formula & symmetry & system & theory & remark & result \\
\hline
monoclinic HfO2 & P21/c & Si on Hf's site next to Si on Hf's site, charge -1, spin 1/2, about C1 symmetry, nucleus: Si with 3 O at 1.67 to 1.70 Å, part of the defect and with the most spin & DFT-HSE06 & this charge is never the stable one & ∫(ρ↑ − ρ↓) dV over the atom's Voronoi cell 0.610 electrons; s-orbital spin population in the atom's PAW sphere 0.177 electrons; net p-electron spin within the atom's projector augmented-wave sphere 0.172 electrons; d-orbital spin population in the atom's PAW sphere 0.006 electrons \\
4H-CSi & - & gold interstitial defect (Au$_{i}$), 4H polytype, charge +2, spin 1/2, about Cs symmetry, nucleus: Si with 4 C at 1.83 to 1.90 Å, 1.83 Å from the atom with the most spin & r²SCAN on HSE06 geometries & - & ∫(ρ↑ − ρ↓) dV over the atom's Voronoi cell 0.009 electrons \\